## monoclinic InGaScAlO6 (Cm), -0.75% biaxial strain in the (001) plane
MACE-MPA-0 (machine-learned potential) results
average volume per atom: 12.1 A^3/atom

## GaAl2PAs2 (Cm), -2.25% biaxial strain in the (001) plane
GFN1-xTB (tight binding) results
average volume per atom: 21.5 A^3/atom

## monoclinic ordered Ga0.2Al0.8As (Cm), -2% uniaxial strain along [001]
GGA-PBEsol results
average volume per atom: 22.7 A^3/atom

## orthorhombic Fe2Co2PtNi7 (Pmm2), +4.5% biaxial strain in the (001) plane
GGA-PBE results
average volume per atom: 11.8 A^3/atom